We ran r²SCAN+rVV10 on trigonal Np2Cs2SeS3 [P3m1, trigonal] and found that its energy of formation is -1.90 eV/atom.